Simulation summary

Formula	Symmetry	System	Functional	Remark	Work function [eV]
ordered Ta₀.₅Nb₀.₅C	C2/m	(010) surface, 7.9-Å-thick slab	DFT-PBEsol	-	4.0
C1 Si9	Imm2	(100) surface, 7.3-Å-thick slab	DFT-PBEsol	-	4.9
FeB-type TiSi	Pnma	(010) surface, 3.6-Å-thick slab	DFT (LDA)	-	4.2
As2 Ge3 P4 Si3	-	sulfur atom occupying an arsenic lattice site (next to 2 Ge and 1 Si) in a sheet, 1 of 6 replaced	DFT-PBE	doubtful	4.0